First-principles data

Q: What does r2SCAN+rVV10 give for Rb5Se3 in I4/m?
A: The Bader volume averaged over Rb sites is 28.8 Å^3 and the Bader volume averaged over Se sites is 45.5 Å^3.

Q: What does DFT-r2SCAN give for Ni2PdGa3 in P4/mmm?
A: The Bader volume averaged over Ni sites is 12.2 Å^3, the Bader volume averaged over Pd sites is 16.4 Å^3 and the Bader volume averaged over Ga sites is 12.0 Å^3.

Task: estimate the DFT-r2SCAN result for CaBi3O6 in R-3.
Answer: Bader volume averaged over Ca sites 12.0 Å^3, Bader volume averaged over Bi sites 18.6 Å^3 and Bader volume averaged over O sites 15.5 Å^3

Q: What does DFT-r2SCAN give for EuNiIn2 in Cmcm?
A: The Bader volume averaged over Eu sites is 20.8 Å^3, the Bader volume averaged over Ni sites is 18.0 Å^3 and the Bader volume averaged over In sites is 24.8 Å^3.

Q: What does DFT-r2SCAN give for Sc12In3Ga in P4/mmm?
A: The Bader volume averaged over Sc sites is 16.8 Å^3, the Bader volume averaged over In sites is 40.1 Å^3 and the Bader volume averaged over Ga sites is 35.8 Å^3.

Q: What does DFT-r2SCAN give for La3CuAl4 in Pmmn?
A: The Bader volume averaged over La sites is 26.0 Å^3, the Bader volume averaged over Cu sites is 22.8 Å^3 and the Bader volume averaged over Al sites is 24.6 Å^3.

Q: What does DFT-r2SCAN give for Rb2PbMgF6 in Fm-3m?
A: The Bader volume averaged over Rb sites is 25.4 Å^3, the Bader volume averaged over Pb sites is 20.2 Å^3, the Bader volume averaged over Mg sites is 4.5 Å^3 and the Bader volume averaged over F sites is 15.8 Å^3.

Q: What does DFT-r2SCAN give for Cs2TiPo3O12 in R-3m?
A: The Bader volume averaged over Cs sites is 36.3 Å^3, the Bader volume averaged over Ti sites is 6.8 Å^3, the Bader volume averaged over Po sites is 11.9 Å^3 and the Bader volume averaged over O sites is 15.1 Å^3.